Simulation summary

crystal & space group & case & functional & remark & result \\
\hline
zinc(II) oxide (ZnO) & - & Ga$_{Zn}$–V$_{Zn}$ center, total magnetization (μB): 1 for q = 0, 0 for q = -1 & HSE06 + one-dimensional multiphonon theory & such values missed their lab check badly, and real capture can be far faster & direct MPE electron capture cross section at 300 K (initial charge 0) 8.2e-19 cm²; direct MPE electron capture cross section at 150 K (initial charge 0) 1.9e-19 cm²; direct MPE electron capture cross section at 450 K (initial charge 0) 2.2e-18 cm²; C$_{n}$ (300 K, direct multiphonon capture, defect charge q = 0 before capture) 1.9e-11 cm³/s; local Arrhenius activation energy of the electron-capture cross-section σ$_{n}$ at about 300 K, trap charge 0 before capture 0.07 eV \\
fluorinated ($\bar{1}$11) surface of monoclinic HfO$_{2}$ with 18.3 fluorine atoms per square nanometer & - & one impact of a neutral 25 eV Xe atom, 0° incidence (along the normal), aimed 0.1 Å from the top Hf atom, passing an F 1.8 Å above the top at 0.54 Å and an Hf at the top at 0.10 Å, slab temperature 0 K, depths from the uppermost host atom, positive into the slab & r2SCAN molecular dynamics & one trajectory, not a mean & projectile depth at 1.3 fs -5.35 Å; projectile depth at 11.6 fs -4.73 Å; projectile depth at 22.3 fs -4.08 Å; projectile depth at 33.2 fs -3.46 Å; projectile depth at 47.1 fs -2.80 Å; projectile depth at 63.7 fs -2.14 Å \\
reaction 1/2 [RhCl(CO)2]2(g) + 1/6 SiH4(g) → Rh(s) + 1/6 SiCl2(g) + 2 CO(g) + 2/3 HCl(g) & - & - & rev-vdW-DF2 & this method missed its lab check, putting depositions too far uphill & reaction energy (electronic) 1.63 eV; ΔG$_{rxn}$ (200 °C, each gas at 1 bar) 0.05 eV; ΔG$_{rxn}$ (300 °C, each gas at 1 bar) -0.25 eV; ΔG$_{rxn}$ (400 °C, each gas at 1 bar) -0.55 eV \\
alpha-quartz silicon dioxide & P3$_{2}$21, no. 154 & C$_{O}$–Li$_{i}$ center, charge 0, spin 1/2, about C1 symmetry, nucleus: Si with 3 O at 1.60 to 1.66 Å and 1 C at 1.86 Å, part of the defect, 1.86 Å from the atom with the most spin & DD-PBE0 on HSE06 geometries & the isotropic part lacks core polarization & ²⁹Si isotropic hyperfine coupling constant 46.0 MHz; axial component b of the ²⁹Si hyperfine tensor (A∥ = a + 2b) -1.30 MHz \\
unpassivated surface of amorphous Al$_{2}$O$_{3}$ & - & etch step CH2F2(g) → CH2F (on 1 Al and 1 O) + F (on 1 Al) (CH2F2 breaking its C-F bond), 1.11 nm² surface cell & r2SCAN+rVV10 & one patch of a glass that a learned potential made & dipole change Δμ per cell along the outward surface normal (adsorbed-product state minus starting surface) 0.13 e Å \\
a-In–Ga–Zn–O with cation ratio In:Ga:Zn = 1:1:2 & - & Ga atom (neighbours O at 1.87, 1.91 and 1.91 Å; nearest metal Zn at 2.89 Å; 3.44 Å from the defect) with the most spin in its sphere at an O vacancy holding one H (charge 0; as H on metal; the missing O was bonded to 2 Ga and 1 Zn; nearest metals Ga at 1.5 Å, Zn at 2.0 Å, In at 3.0 Å, Zn at 3.2 Å and Zn at 3.3 Å) & HSE06 on r2SCAN geometries & a learned potential made the glass; this form is never the stable one in HSE06 & local s spin magnetization inside the PAW sphere 0.175 electrons; p-projected spin density integrated over the atomic PAW sphere 0.118 electrons; d-orbital spin population in the atom's PAW sphere 0.008 electrons \\
silicon dangling bond with two O back-bonds and one Si back-bond near the SiO$_{2}$/Si(110) interface & - & 1.4 Å into the amorphous SiO2 from interface 1, total charge 0, reaction: Si-Cl + H2O → Si-OH + HCl & r²SCAN & one path at one site in one model; a higher saddle may be missing; not checked against measurements & E$_{a}$ (forward) 1.09 eV; back-reaction barrier, E$_{b}$,rev 1.13 eV \\
reaction Ru(cyclo[C(C(CH3)2)CHCHC(CH3)CHCH])* → Ru* + cyclo[C(C(CH3)2)CHCHC(CH3)CHCH]* on Ru(0001) & - & - & harmonic transition-state theory on optB88-vdW//rev-vdW-DF2 & the same calculation in rev-vdW-DF2 missed its lab check on barriers; an adsorbate's ring lies on the surface, and has nearly left its metal; the barrier may be too low, as DFT didn't follow the whole path & log10(k$_{1}$/s⁻¹), forward step, T = 200 °C 7.7; log10(k$_{1}$/s⁻¹), forward step, T = 300 °C 8.4; log10(k$_{1}$/s⁻¹), forward step, T = 400 °C 8.9 \\
hexagonal carborundum (SiC) & P6$_{3}$mc, no. 186 & 6H, tensile loading ∥ [10$\bar{1}$0], uniaxial stress state & r²SCAN & this method missed its lab check & ideal tensile strength (first maximum of the true stress) 52.7 GPa; ideal strength normalized by Young's modulus 0.106 \\
MgO & Fm-3m & Ag on Mg's site, charge +2, spin 1/2, about D4h symmetry, nucleus: Mg with 6 O at 2.05 to 2.17 Å, 3.03 Å from the atom with the most spin, mean of 8 alike & r2SCAN on HSE06 geometries & the isotropic part lacks core polarization & isotropic part of the ²⁵Mg hyperfine tensor 0.72 MHz; b(²⁵Mg) = (A∥ − a)/2 -0.09 MHz \\
the reaction 1/2 [Cu(iPr-amd)]2(g) + [Al(CH3)2Cl]2(g) → Cu(s) + Al(iPr-amd)Cl2(g) + Al(CH3)3(g) + CH3(g) & - & iPr-amd: N,N'-diisopropylacetamidinate & r2SCAN+rVV10//rev-vdW-DF2 & this method missed its lab check, putting depositions too far uphill & reaction energy (electronic) 0.85 eV; ΔG$_{rxn}$ (200 °C, each gas at 1 bar) -0.50 eV; ΔG$_{rxn}$ (300 °C, each gas at 1 bar) -0.75 eV; ΔG$_{rxn}$ (400 °C, each gas at 1 bar) -1.00 eV \\
SnF$_{4}$(001) surface & - & top Sn atom (originally bonded to 6 F) carrying 4 tfac (the surface has 4 F fewer; tfac = trifluoroacetylacetonate), 1.65 nm² surface cell & r2SCAN+rVV10 & a state is an ion pair, not a neutral adsorbed molecule; a state may be metastable & QTAIM charge of the Sn atom 2.69 e; Q$_{Bader}$(ligands, total) -2.26 e; Δz(Sn), outward positive 4.51 Å; number of surface bonds retained by the Sn atom 0 \\